Calculated properties

ωB97M-V/C-PCM//B3LYP-D4 predicts that the cleavage by aqueous HCl of the Zr–N bond in a Zr(OH)3-NH2 cluster modeling the oxidized surface of zirconium nitride (3 more waters included explicitly, 1 mol dm⁻³ etchant with its components already associated, metal first takes up the new ligand) (remark: this method missed its lab check; the metal has fewer neighbors than in many solids, so may react far more easily than its film; the metal may hold too few waters; ωB97M-V's barriers on metals are below measured ones) has a ΔG‡ at 25 °C (maximum rise in G from the reactants or any prior minimum) of 48.0 kJ mol⁻¹ and a lg(k/s⁻¹) per bond from Eyring theory at 25 °C and c(preassociated etchant) = 1 mol/L of 4.4.
LC-ωPBE-D3(BJ)/SMD//B3LYP-D4 predicts that the SiH2(GeH3)-H cluster modelling SiGe, with its Si-H bond oxidized by H2O2 + NH3 in aqueous solution (3 extra explicit H2O, preassociated etchant at 1 mol/L, multistep oxidation) (remark: this method missed its lab check) has a ΔG‡ at 25 °C (maximum rise in G from the reactants or any prior minimum) of 133.2 kJ mol⁻¹ and a lg(k/s⁻¹) per bond from Eyring theory at 25 °C and c(preassociated etchant) = 1 mol/L of -10.5.
DLPNO-CCSD(T)/CBS//B3LYP-D4 plus ωB97M-V/SMD solvation gives the breaking of the silicon-silicon bond in Si(SiH3)F2-SiH3 (a molecular model of silicon) by the OH⁻ ion in water (4 extra explicit H2O, [etchant] = 1 M, associative pathway) (remark: this method missed its lab check) a ΔG‡ at 25 °C (maximum rise in G from the reactants or any prior minimum) of 39.4 kJ mol⁻¹ and a log10 of the Eyring rate constant per bond (s⁻¹) at 25 °C and 1 M etchant of 5.9.
LC-ωPBE-D3(BJ)/SMD//B3LYP-D4 predicts that the splitting of the Si–O linkage of Si(NH2)(OH)2-OSiH3 (a molecular model of silicon oxynitride) by the H2PO4⁻ anion in aqueous media (plus 3 explicit H2O, etchant conc. 1 M, proceeding associatively on a path other than the lowest found) (remark: this method missed its lab check) has a ΔG‡ at 25 °C (maximum rise in G from the reactants or any prior minimum) of 78.2 kJ mol⁻¹.